Simulation summary

YTi2N3 (P-3m1, #164); HSE06; incompressibility: 251 GPa
ZrSi2-type HfGe2, (001) in-plane biaxial strain of +1.5%; PET-MAD-S 1.6 (machine-learned potential); ΔE vs. the undeformed cell: 4.344 meV atom⁻¹; average of the two in-plane principal stresses (tension taken as positive): 2.598 GPa
MgGeP2O8 (C2/m, #12), -1% [001] uniaxial strain; r2SCAN+D3(BJ); lowest optical phonon frequency at Γ (imaginary shown as negative): 176.2 1/cm; direction-averaged optical dielectric constant: 2.931; direction-averaged n(0): 1.712
CoNi3Al8 (Pm-3m, #221); PET-OMat-S (machine-learned potential); modulus of rigidity (Hill average): 39.60 GPa; Young's modulus E in the Hill approximation: 105.8 GPa; maximum phonon frequency at Γ (simulation cell): 327.1 1/cm; formation energy referenced to the Fm-3m phases of CoAl2 and NiAl2: -0.317 meV atom⁻¹; Voigt-Reuss-Hill Poisson ratio ν_VRH: 0.336; polycrystalline longitudinal sound velocity: 6.246 km/s
FeO2 (P42nm), +1.6% uniaxial strain along [100], other dimensions held; PBEsol; maximum phonon frequency at Γ (simulation cell): 737.6 1/cm; max. atomic spin moment ms: 1.421 μB; ΔE vs. the undeformed cell: 1.968 meV atom⁻¹; axial stress under uniaxial loading (tensile positive): 4.528 GPa
Ti3Mn (Immm, #71), 6 GPa; r2SCAN; average DOS within approximately ±0.2 eV of the Fermi level: 0.724 states/eV per atom; average Fermi velocity: 3.131 10⁵ m/s
NaAgS (P4/nmm, #129); PBEsol; modulus of rigidity (Hill average): 21.87 GPa; Young's modulus E in the Hill approximation: 57.06 GPa; stiffness matrix element C11: 83.47 GPa; stiffness matrix element C12: 25.44 GPa; stiffness matrix element C13: 35.08 GPa
AuCuAl2Se4 (I-4, #82), [100]–[001] shear strain: +2.25%; rVV10; calculated Eg: 0.48 eV
La3RhAl3Ge2 (P-62m, #189); PBEsol; electrical resistivity at 300 K: 53.3 uOhm cm
Sr2Ga2Al2TeS7 (Cm, #8), +2.4% [100] uniaxial strain; r2SCAN (remark: doubtful: two programs disagree under PBEsol); d_max from S to its first coordination shell: 2.306 Å
LuAu4 (I4/mmm); r2SCAN (remark: without LO-TO splitting); highest Γ-point phonon frequency: 170 1/cm
Fr5CuO2Te (P4/mmm, #123); PBEsol; modulus of rigidity (Hill average): 6.70 GPa; Young's modulus E in the Hill approximation: 18.07 GPa; stiffness matrix element C11: 34.40 GPa; stiffness matrix element C12: 9.41 GPa; stiffness matrix element C13: 14.19 GPa
BaPtZn2Si (I4mm, #107); PET-OMat-S (machine-learned potential); stiffness matrix element C44: 30.04 GPa; Voigt-Reuss-Hill Poisson ratio ν_VRH: 0.343; polycrystalline longitudinal sound velocity: 3.598 km/s; transverse elastic wave velocity in the polycrystal: 1.759 km/s; θD from elastic constants: 212.5 K
Cd2HgZnTe4 (P3m1, #156); PET-MAD-S 1.6+D3(BJ) (machine-learned potential); modulus of rigidity (Hill average): 14.25 GPa; Young's modulus E in the Hill approximation: 38.44 GPa; stiffness matrix element C11: 60.72 GPa; stiffness matrix element C12: 34.29 GPa; stiffness matrix element C13: 28.76 GPa; stiffness matrix element C33: 76.82 GPa
CdTi2O5 (Cmcm); r2SCAN; maximum phonon frequency at Γ (simulation cell): 970.2 1/cm
Zr2NbTaN4 (Pmm2, #25); LDA; average DOS within approximately ±0.2 eV of the Fermi level: 0.421 states/eV per atom